IrRu$_3$ (space group P6$_3$/mmc); PBEsol+DMFT; largest lasting moment of a d shell in the paramagnet: 0.094 μB; largest instantaneous moment of a d shell: 1.579 μB; mass enhancement of the quasiparticles: 1.149
TaPd$_2$ (space group Cmcm); PBEsol+DMFT; largest lasting moment of a d shell in the paramagnet: 0.014 μB; largest instantaneous moment of a d shell: 0.815 μB; mass enhancement of the quasiparticles: 1.014
MgNi (space group P4/mmm); PBEsol+DMFT; largest lasting moment of a d shell in the paramagnet: 0.071 μB; largest instantaneous moment of a d shell: 0.858 μB; mass enhancement of the quasiparticles: 1.255
NiAs-type NiTe (space group P63/mmc); PBEsol+DMFT; largest lasting moment of a d shell in the paramagnet: 0.107 μB; largest instantaneous moment of a d shell: 0.985 μB; mass enhancement of the quasiparticles: 1.373
In$_2$CuO$_4$ (space group P4/ncc); PBEsol+DMFT (remark: not the ground state); largest lasting moment of a d shell in the paramagnet: 0.800 μB; largest instantaneous moment of a d shell: 0.924 μB
ScV$_2$N$_3$ (space group Immm), keeping the ScTi$_2$N$_3$ lattice; PBEsol+DMFT; largest lasting moment of a d shell in the paramagnet: 0.726 μB; largest instantaneous moment of a d shell: 1.868 μB; mass enhancement of the quasiparticles: 1.897
Nb$_3$CrC$_4$ (space group Pm$\bar{3}$m); PBEsol+DMFT; largest lasting moment of a d shell in the paramagnet: 1.719 μB; largest instantaneous moment of a d shell: 2.477 μB
RbMoSeO6 (space group P312); PBEsol+DMFT; largest lasting moment of a d shell in the paramagnet: 0.212 μB; largest instantaneous moment of a d shell: 1.583 μB; mass enhancement of the quasiparticles: 1.236
MoTaAlC (space group P63mc); PBEsol+DMFT; largest lasting moment of a d shell in the paramagnet: 0.083 μB; largest instantaneous moment of a d shell: 1.747 μB; mass enhancement of the quasiparticles: 1.056
ferroelectric LiNbO3 (space group R3c), +2% biaxial strain in the (0001) plane, other dimensions held; PBEsol+DMFT; largest lasting moment of a d shell in the paramagnet: 0.014 μB; largest instantaneous moment of a d shell: 1.361 μB
Nb$_{10}$FeCo (space group I4/mmm); PBEsol+DMFT; largest lasting moment of a d shell in the paramagnet: 0.588 μB; largest instantaneous moment of a d shell: 1.933 μB; mass enhancement of the quasiparticles: 1.261
L10 manganese aluminum; PBEsol+DMFT; largest lasting moment of a d shell in the paramagnet: 2.526 μB; largest instantaneous moment of a d shell: 2.941 μB
BaCaMo$_4$O$_8$ (space group Amm2), +2.4% [001] uniaxial strain; PBEsol+DMFT; largest lasting moment of a d shell in the paramagnet: 0.791 μB; largest instantaneous moment of a d shell: 1.738 μB; mass enhancement of the quasiparticles: 2.960
Pt$_3$Ni$_2$Cd (space group P4/mmm); PBEsol+DMFT; largest lasting moment of a d shell in the paramagnet: 0.386 μB; largest instantaneous moment of a d shell: 1.064 μB; mass enhancement of the quasiparticles: 1.704
In$_2$Ti$_2$O$_7$ (space group C2/m), (001) in-plane biaxial strain of -1%; PBEsol+DMFT; largest lasting moment of a d shell in the paramagnet: 0.000 μB; largest instantaneous moment of a d shell: 1.196 μB
Sc2Ti3N4 (space group P-3m1), on the lattice of Sc2Hf3N4; PBEsol+DMFT; largest lasting moment of a d shell in the paramagnet: 0.185 μB; largest instantaneous moment of a d shell: 1.496 μB; mass enhancement of the quasiparticles: 1.212
Ti2Cr2C3 (space group C2/m); PBEsol+DMFT; largest lasting moment of a d shell in the paramagnet: 0.288 μB; largest instantaneous moment of a d shell: 1.888 μB; mass enhancement of the quasiparticles: 1.257
Hf$_2$RhPt$_3$ (space group P4mm); PBEsol+DMFT; largest lasting moment of a d shell in the paramagnet: 0.120 μB; largest instantaneous moment of a d shell: 1.197 μB; mass enhancement of the quasiparticles: 1.049
HfTa3Nb2Au2 (space group I4mm); PBEsol+DMFT; largest lasting moment of a d shell in the paramagnet: 0.089 μB; largest instantaneous moment of a d shell: 1.701 μB; mass enhancement of the quasiparticles: 1.023
Rb2NaTiOF5 (space group I4mm); PBEsol+DMFT; largest lasting moment of a d shell in the paramagnet: 0.021 μB; largest instantaneous moment of a d shell: 1.105 μB
VRuCuZn (space group F$\bar{4}$3m); PBEsol+DMFT; largest lasting moment of a d shell in the paramagnet: 0.683 μB; largest instantaneous moment of a d shell: 1.979 μB; mass enhancement of the quasiparticles: 1.456
Mg$_4$Mn$_4$Si$_3$Ge (space group I4mm), +0.5% [110] uniaxial strain; PBEsol+DMFT (remark: not the ground state; doubtful: the result may owe much to the strain of another method's geometry); largest lasting moment of a d shell in the paramagnet: 2.425 μB; largest instantaneous moment of a d shell: 2.901 μB
CaRu2SiP (space group I4mm); PBEsol+DMFT; largest lasting moment of a d shell in the paramagnet: 0.048 μB; largest instantaneous moment of a d shell: 1.403 μB; mass enhancement of the quasiparticles: 1.093
TiAuIn (space group P63/mmc); PBEsol+DMFT; largest lasting moment of a d shell in the paramagnet: 0.567 μB; largest instantaneous moment of a d shell: 1.770 μB; mass enhancement of the quasiparticles: 1.476